Within HSE06, a pair made of a phosphorus-on-carbon substitution and a boron-on-carbon substitution (PC–BC) in 4H-SiC (4H polytype, charge +1, spin 1/2, on the quasi-cubic site of C and the quasi-cubic site of C, about C1 symmetry, nucleus: Si with 3 C at 1.87 to 1.88 Å and 1 B at 2.01 Å, 2.01 Å from the atom with the most spin) (remark: the isotropic part lacks core polarization) is found to have an isotropic ²⁹Si hyperfine coupling a of -38.3 MHz and an axial ²⁹Si hyperfine coupling b (A∥ = a + 2b) of -23.4 MHz.